Calculated properties

According to r²SCAN, Mo1 Pt1 V2 (P4/mmm, #123) has an energy width ΔE of the hyperbolic window of 0.00 eV and an avg. Im ε$_{inter}$ for λ from 800 to 2500 nm of 63.
According to r²SCAN, C2 Mn3 (Pnma, #62) has an occupation n_3d per Mn atom of 5.6, a barycentre of the filled part of the Mn 3d band referenced to the Fermi energy of -2.99 eV, an occupation n_2p per C atom of 3.5 and a barycentre of the filled part of the C 2p band referenced to the Fermi energy of -4.77 eV.
According to r2SCAN+rVV10, As2 Na1 Pb2 Rb1 (P3m1, #156) has a density of states effective mass for electrons of 0.41 m0, a conduction band effective density of states N$_c$ at 300 K of 6.6e+18 cm⁻³, a CB1–CB2 separation of 0.52 eV, a m$_h$* of 0.41 m0, a hole density-of-states effective mass of 1.4 m0 and an effective density of states in the valence band at 300 K of 4.3e+19 cm⁻³.
At the r²SCAN level, Nb3 Pt1 Rh2 (P4/mmm, #123) shows a C$_{abs}$/V of a small sphere in water (400–700 nm) of 11 μm²/μm³ and a C$_{abs}$/V of a small sphere in water (700–1350 nm) of 4.4 μm²/μm³.
At the r2SCAN+rVV10 level, Pb2EuI6 (R-3m) shows an average Bader volume of Pb of 26.9 Å³, an average Bader volume of Eu of 21.9 Å³ and an average Bader volume of I of 50.9 Å³.
According to r2SCAN+rVV10, laitakarite (Bi$_4$Se$_2$S) has a V$_{zz}$ at the Se nucleus of -3.28 ×10²¹ V/m², an electric field gradient asymmetry η at the selenium nucleus of 0.00, a V$_{zz}$ at the S nucleus of 0.19 ×10²¹ V/m², an electric field gradient asymmetry η at the sulfur nucleus of 0.00, a magnitude of C$_Q$(S) of 0.311 MHz and a highest S NQR frequency of 0.155 MHz.
At the r²SCAN level, Ba1 O4 Sc2 (Cmcm, #63) shows a NN Sc–O separation of 2.06 Å and a NN Ba–O separation of 2.61 Å.
At the r²SCAN level, Cu1 Si64 (R$\bar{3}$m, #166) shows an enthalpy of formation of 0.0 eV atom⁻¹.
At the r2SCAN+U level, Ca2 Ni3 O8 (C2/m, #12) shows a NN Ni–O separation of 1.84 Å and a NN Ca–O separation of 2.23 Å.
According to r2SCAN+rVV10, La1 Np2 S6 Tl3 (C2/m, #12) has an electron effective mass m* parallel to the reciprocal axis a* of 1.6 m0, an electron effective mass along [010] of 1.8 m0 and an electron effective mass along c of 3.1 m0.
According to HSE, Dy2 Er1 O6 Rb3 (C2/m, #12) (remark: 4f levels left out) has a calculated band gap of 5.1 eV.
According to r2SCAN+U, Cr1 Mn5 O24 P6 (P1, #1) has a B/G of 2.97, a longitudinal acoustic velocity of 7.50 km s⁻¹, a transverse elastic wave velocity v$_t$ of 3.62 km s⁻¹, a mean acoustic wave velocity of 4.06 km s⁻¹, a characteristic Debye temperature Θ of 530 K and a glass limit of κ$_{lat}$ of 1.6 W m⁻¹ K⁻¹.
According to r2SCAN+rVV10, Cu1 Hf1 S3 Sn1 (Pmma, #51) has an average Bader volume of Cu of 12.1 Å³, an average Bader volume of Hf of 12.1 Å³, an average Bader volume of Sn of 29.2 Å³ and an average Bader volume of S of 24.5 Å³.
At the r²SCAN level, Al1 Fe1 V1 (I4mm, #107) shows a V$_{zz}$ at the Al nucleus of -0.78 ×10²¹ V/m², an electric field gradient asymmetry η at the aluminum nucleus of 0.00, a magnitude of C$_Q$(Al) of 2.77 MHz and a highest Al NQR frequency of 0.832 MHz.
At the r²SCAN level, Cr1 Ni14 W1 (P4/mmm, #123) shows a N(E$_F$) including spin-orbit coupling of 1.15 per eV per atom and an E$_{coh}$ (SOC) of 4.67 eV atom⁻¹.
At the r2SCAN shifted to the HSE06 gap with spin–orbit coupling level, CsBiBeS3 (P21/m) shows a calculated absorption onset relative to the band gap of 0.14 eV, an absorption threshold for vertical transitions at α = 10 μm⁻¹ of 2.37 eV, an α$_{dir}$(589 nm) of 0.00 per μm and an ideal PCE at 0.5 μm absorber thickness (direct transitions only) of 17.3 %.